Simulation summary

Ga4AlAs4Sb [Imm2] (-3.6% uniaxial strain along [001]) was studied in GW (G0W0@PBEsol), where its theoretical E_g equals 0.7 eV. Within DFT (PBEsol), ThDy [Pm-3m, no. 221] (remark: not the ground state) is found to have an electronic density of states near the Fermi level (within about 0.2 eV) of 4.043 states/eV per atom, an average Fermi velocity of 1.492 10⁵ m/s, a spin polarization near the Fermi level of -64.91 %, a stiffness matrix element C11 of 4.63 GPa, a stiffness matrix element C12 of 62.45 GPa and a stiffness matrix element C44 of 48.57 GPa. Within DFT (PBE), germanium diselenide (GeSe2) [I-42d, no. 122] is found to have a volume per atom of 29 Å3/atom. InGaS3 [P63/mmc] was studied in DFT (PBE), where its volume per atom equals 22 Å3/atom.